First-principles data

r2SCAN on r2SCAN+rVV10 geometries predicts that a Si atom (in Cl2HSi; bonded to H and 2 Cl, and to O of the surface) of the adsorbed product of the step O-H* + SiHCl3 → O-SiHCl2* + HCl on (101) face of alpha-cristobalite SiO₂ carrying 4.9 hydroxyls per square nanometre as single silanols (coverage 0.61 per nm²) (remark: the product may have lower forms) has a Q_Bader of Si (ground state) of 2.92 e, a Bader charge of Si with the core hole (hole charge included) of 2.54 e and a change in adsorbate Bader electron population from the ground state to the core-hole state (overestimates electron transfer) of 0.23.